{"compound": "L12 MnZn₃", "space_group": "No. 221", "method": "r2SCAN", "ΔE for the lowest-energy site swap of two unlike atoms [eV]": 0.80}
{"compound": "spinel nickel germanate", "method": "r²SCAN, quasi-harmonic to first order", "direction-averaged linear expansion coefficient αL(300 K) computed with the r2SCAN functional [×10⁻⁶ K⁻¹]": 5.9, "r²SCAN mean coefficient of linear thermal expansion (CLTE) between 300 and 1000 K [×10⁻⁶ K⁻¹]": 7.5, "average Grüneisen parameter at room temperature (r2SCAN)": 1.18, "isochoric temperature derivative of pressure at room temperature from r2SCAN [MPa/K]": 3.65}
{"compound": "antiperovskite Ca3PbO", "space_group": "Pm-3m", "system": "(110) surface", "method": "r²SCAN+rVV10", "remark": "may be polar", "E_surf [J m-2]": 1.47}
{"compound": "rhombohedral AlMg₈O₃₂Sc₁₅", "space_group": "No. 166", "method": "PBE0", "calculated Eg [eV]": 6.57}
{"compound": "chalcopyrite silver gallium sulfide", "space_group": "No. 122", "method": "derived from a search for surface states (r²SCAN)", "remark": "may differ on a face or cut of like energy", "surface band gap as a percentage of the bulk gap at the semi-local level [%]": 100}
{"compound": "monoclinic Ba₂O₁₀W₃", "space_group": "No. 12", "method": "r²SCAN+rVV10", "G [GPa]": 71, "E-modulus [GPa]": 182}
{"compound": "orthorhombic zirconium digermanide (ZrGe₂)", "space_group": "No. 63", "system": "(021) surface plane", "method": "r2SCAN", "molecular H₂ adsorption energy (DFT, r2SCAN) [eV]": -0.11}
{"compound": "Mg6Ni16Si7", "space_group": "Fm-3m", "method": "r²SCAN+rVV10", "theoretical density [g cm⁻³]": 6.09, "decomposition energy (negative if stable) [meV/atom]": -57, "atomization energy per atom [eV/atom]": 4.78, "DOS at the Fermi level [per eV per atom]": 0.58}
{"compound": "monoclinic GeO₅Sn₃", "space_group": "No. 4", "method": "r²SCAN for the defects, against the other code's G0W0 band edges", "p-type pinning level above the G0W0 valence band edge [eV]": 1.02}
{"compound": "orthorhombic Co₅Ti₆", "space_group": "No. 65", "method": "r2SCAN", "bulk modulus B [GPa]": 141}
{"compound": "3R-copper aluminum oxide", "method": "r2SCAN", "calculated minimum vertical gap between the valence and conduction bands [eV]": 2.85}
{"compound": "tetragonal CuGaGeTe₄(211) slab", "space_group": "No. 82", "method": "r2SCAN", "remark": "may be polar", "E_surf [J m-2]": 0.41}
{"compound": "tetragonal CsNa₂PS₄", "space_group": "No. 121", "method": "r2SCAN", "net magnetization [μB per atom]": 0.00}
{"compound": "Aurivillius-phase strontium bismuth tantalate", "space_group": "No. 36", "method": "HSE06", "calculated Eg [eV]": 3.78, "observed": "band gap = 3.94 eV (photoconductivity)"}
{"compound": "half-Heusler ScPdSb", "space_group": "F-43m", "method": "r2SCAN", "G [GPa]": 51, "E-modulus [GPa]": 131}
{"compound": "tetragonal FeNb₈Rh₂₃", "space_group": "No. 123", "method": "r2SCAN", "theoretical density [g cm⁻³]": 11.39, "decomposition energy (negative if stable) [meV/atom]": 9, "atomization energy per atom [eV/atom]": 6.21, "DOS at the Fermi level [per eV per atom]": 0.52}